Calculated properties

ordered Hf0.5Ti0.5O2 (space group No. 12), -0.8% (001) biaxial strain | GGA-PBEsol | theoretical VBM–CBM gap 2.8 eV; vs measured: Hf0.5Ti0.5O2 (orthorhombic, Pbcn): optical gap = 3.42 eV (nanostructure, nanocrystalline sputtered film, allowed indirect transition, optical transmission)